Computed values

According to HSE06 on r²SCAN geometries, an O atom (bonded to 1 In and 2 Ga; 3.00 Å from the defect) at an O vacancy holding one H (charge -1; as H on metal; the missing O was bonded to 2 Ga and 1 Zn; nearest metals Ga at 1.4 Å, Ga at 1.4 Å, Zn at 1.9 Å, Ga at 3.8 Å and In at 3.8 Å) in reduced-density amorphous InGaZnO<sub>4</sub> (ρ = 5.24 g cm⁻³) (remark: such values missed their lab check; a learned potential made the glass; metals trap two of the electrons, and in HSE06 such forms are almost never as stable as charge +1) has a C_Q (e²qQ/h) of ¹⁷O of 4.36 MHz.